According to PBEsol, the calcium aluminum arsenide Ca3Al2As4 in C2/c, No. 15 (+2.4% biaxial strain in the (010) plane) (remark: without LO-TO splitting) has an ω_max(Γ) of 353 1/cm.